Calculated properties

Task: estimate the vdW-DF-cx result for FeB-type ThSi.
Answer: ΔEf -0.7 eV per atom
In experiments on it, the formation enthalpy is -126 kJ/mol, or -0.653 eV/atom (298 K).

Q: What does PET-MAD (a learned potential that was trained on r2SCAN), at its own relaxed structure and not DFT's give for alpha-P4S3?
A: The ΔEf is -0.2 eV per atom.
When it is measured, the formation enthalpy is -224.6 kJ/mol (298 K).

Task: estimate the r2SCAN meta-GGA result for claudetite I (As2O3).
Answer: ΔEf -1.3 eV per atom
When it is measured, the formation enthalpy is -1309.6 kJ/mol for As4O6 (monoclinic, 298 K).

Task: estimate the rev-vdW-DF2 result for GdAg2 in I4/mmm, No. 139.
Answer: ΔEf -0.3 eV per atom